DFT results

Compound	Symmetry	Functional	Result
Sr2Pd3	Immm	DFT-r2SCAN	Sr-4d N(EF) per eV per Sr atom 0.29; Pd-4d N(EF) per eV per Pd atom 0.18
triclinic C8H12O4	P-1	r2SCAN + spin-orbit coupling	valence-band spin splitting 0.00 meV; valence-band spin-splitting coefficient α 0.00 eV Å; conduction-band spin splitting Δc 0.00 meV; SOC-induced spin-splitting parameter α (conduction band) 0.00 eV Å